DFT results

Crystal	System	Functional	Remark	⁶⁷Zn quadrupolar coupling constant C_Q [MHz]
reduced-density amorphous InGaZnO₄ (ρ = 4.75 g cm⁻³)	Zn atom (bonded to 4 O; 2.71 Å from the defect) at interstitial H (charge -1; as a hydroxyl; nearest metals In at 2.6 Å, Zn at 2.7 Å, In at 2.7 Å, Ga at 3.0 Å and Ga at 3.1 Å)	HSE06 on r2SCAN geometries	such values missed their lab check; a learned potential made the glass; metals trap two of the electrons, and in HSE06 such forms are almost never as stable as charge +1	44.1